DFT results

Re4La2SrO12 (Pm) was studied in r2SCANh, where its largest atomic magnetic moment equals 1.23 Bohr magnetons, its μ_0M_s equals 0.00 T and its E(lowest non-FM order) − E(FM) equals -420 meV per magnetic atom.
Within r2SCAN, RhSr2O5 (Pna2_1) is found to have a largest atomic magnetic moment of 1.16 Bohr magnetons, a μ_0M_s of 0.00 T and an E(lowest non-FM order) − E(FM) of -5 meV per magnetic atom.
Within r2SCAN+U, GaIn3Fe2O9 (Cmcm) is found to have a largest atomic magnetic moment of 3.87 Bohr magnetons, a μ_0M_s of 0.00 T and an E(lowest non-FM order) − E(FM) of -141 meV per magnetic atom.
MnO (Pca21) was studied in HSE06, where its largest atomic magnetic moment equals 4.01 Bohr magnetons, its μ_0M_s equals 0.00 T and its E(lowest non-FM order) − E(FM) equals -160 meV per magnetic atom. When MnO (Fm-3m) is measured, the ordered moment is 5 μB (for Mn, neutron diffraction).